Calculated properties

PBE0-D3(BJ)/SMD//B3LYP-D4 run on F⁻-induced rupture of the Si–Si bond in the model silicon cluster Si(OH)₃-SiH₃ in water with NH₄⁺ present, associative mechanism, 3 additional explicit waters, preformed etchant complex at 1 mol/L (remark: this method missed its lab check; the change with temperature is unreliable) finished: log10 of the Eyring rate per bond in s⁻¹ (80 °C, 1 mol/L of preassociated etchant) = 3.0
PBE0-D3(BJ)/SMD//B3LYP-D4 run on the aqueous cleavage of the Si-N bond of SiH-NH at a corner of the cage Si4(NH)6, whose other corners bear H (a cluster model of silicon nitride) by H3PO4, 3 further explicit waters, etchant at 1 mol/L, direct path with no adduct (remark: this method missed its lab check; the change with temperature is unreliable; ωB97M-V's Si-N barriers are far below those from measured etch rates) finished: log10 of the Eyring rate per bond in s⁻¹ (80 °C, 1 mol/L of etchant) = 10.5, log10 of the Eyring rate per bond in s⁻¹ (160 °C, 1 mol/L of etchant) = 9.7
ωB97M-V/C-PCM//B3LYP-D4 run on oxidation of the Ge-Ge bond in the SiGe cluster model Ge(SiH₃)₂(OH)-GeH₃ by aqueous H₂O₂, microsolvated by 3 additional waters, 1 mol/L etchant, concerted oxidation (remark: this method missed its lab check; the change with temperature is unreliable; B3LYP-D4 and ωB97M-V disagree, so the saddle may be misplaced; probably too high, as this functional overestimates saddles with a long O-O bond; ωB97M-V's barriers for Ge and SiGe are far above those from measured etch rates) finished: log10 of the Eyring rate per bond in s⁻¹ (80 °C, 1 mol/L of etchant) = -12.5
PBE0-D3(BJ)/SMD//B3LYP-D4 run on aqueous oxidation of the Si-Si bond of Si(SiH3)(OH)2-SiH3 (a cluster model of silicon) by H2O2 with F⁻, multi-step oxidation pathway, 3 extra explicit waters, 1 mol L⁻¹ pre-associated etchant (remark: this method missed its lab check; the change with temperature is unreliable) finished: log10 of the Eyring rate per bond in s⁻¹ (80 °C, 1 mol/L of preassociated etchant) = 3.5
r2SCAN-D4/SMD//B3LYP-D4 run on the aqueous cleavage of the Hf-O bond of Hf(OH)3-OTi(OH)3 (a cluster model of doped or mixed HfO2) by water, 3 further explicit waters, in pure water, hydrolysis (remark: this method missed its lab check; the change with temperature is unreliable; the metal has fewer neighbors than in many solids, so may react far more easily than its film; the metal may hold too few waters; ωB97M-V's barriers on metals are below measured ones; forms with a further bridge, which can be much lower, were left out) finished: log10 of the Eyring rate per bond in s⁻¹ (80 °C, in pure water) = 2.6, log10 of the Eyring rate per bond in s⁻¹ (160 °C, in pure water) = 4.3
r2SCAN-D4/SMD//B3LYP-D4 run on aqueous Si(OH)₂F-H + H2O reaction (Si-H cleavage), +3 explicit H2O, pure H2O, associative (remark: this method missed its lab check; the change with temperature is unreliable) finished: log10 of the Eyring rate per bond in s⁻¹ (80 °C, in pure water) = 2.4, log10 of the Eyring rate per bond in s⁻¹ (160 °C, in pure water) = 2.8
LC-ωPBE-D3(BJ)/SMD//B3LYP-D4 run on aqueous oxidation of the Si-Si bond of Si(OH)-Si at a corner of a ten-atom cage cut from silicon and capped with H, as on a (111) face (a cluster model of silicon) by H2O2, 1 M etchant, +3 explicit H2O, multi-step oxidation (remark: this method missed its lab check; the change with temperature is unreliable) finished: log10 of the Eyring rate per bond in s⁻¹ (80 °C, 1 mol/L of etchant) = -5.3
PBE0-D3(BJ)/SMD//B3LYP-D4 run on the aqueous cleavage of the Ge-H bond of Ge(GeH3)2(OH)-H (a cluster model of germanium) by OH⁻, 3 further explicit waters, etchant at 1 mol/L, associative path (remark: this method missed its lab check; the change with temperature is unreliable; rough, as its top isn't a saddle; ωB97M-V's barriers for Ge and SiGe are far above those from measured etch rates) finished: log10 of the Eyring rate per bond in s⁻¹ (80 °C, 1 mol/L of etchant) = -3.5
ωB97M-V/C-PCM//B3LYP-D4 run on the aqueous cleavage of the Si-Si bond of Si(SiH3)2(OH)-SiH3 (a cluster model of silicon) by HF, 3 further explicit waters, etchant at 1 mol/L, associative path (remark: this method missed its lab check; the change with temperature is unreliable) finished: log10 of the Eyring rate per bond in s⁻¹ (80 °C, 1 mol/L of etchant) = -4.1
PBE0-D3(BJ)/SMD//B3LYP-D4 run on aqueous cleavage of the Si-Si bond of Si(BH3⁻)(SiH3)(OH)-SiH3 (a cluster model of silicon with boron) by HF2⁻, 3 additional explicit water molecules, 1 M etchant, direct pathway without adduct formation (remark: this method missed its lab check; the change with temperature is unreliable; continuum solvation is poor at so high a charge) finished: log10 of the Eyring rate per bond in s⁻¹ (80 °C, 1 mol/L of etchant) = -2.7
ωB97M-V/C-PCM//B3LYP-D4 run on cleavage of the Si–C bond in Si(OH)₃-CH₂SiH₃ (model cluster for SiC or SiCO) by aqueous OH⁻, 4 extra explicit H2O, [etchant] = 1 M, associative pathway (remark: this method missed its lab check; the change with temperature is unreliable; B3LYP-D4 and ωB97M-V disagree, so the saddle may be misplaced) finished: log10 of the Eyring rate per bond in s⁻¹ (80 °C, 1 mol/L of etchant) = -2.2
ωB97M-V/C-PCM//B3LYP-D4 run on H₃PO₄-promoted Si–N hydrolysis of the silicon nitride model cluster Si(NH₂)₃-NHSi(OH)₃ in water, 3 extra explicit H2O, [etchant] = 1 M, associative pathway (remark: this method missed its lab check; the change with temperature is unreliable; probably overstates the barrier, as another protonated group would leave first; another path, with a much lower barrier, may be taken instead; ωB97M-V's Si-N barriers are far below those from measured etch rates) finished: log10 of the Eyring rate per bond in s⁻¹ (80 °C, 1 mol/L of etchant) = 0.5, log10 of the Eyring rate per bond in s⁻¹ (160 °C, 1 mol/L of etchant) = 2.7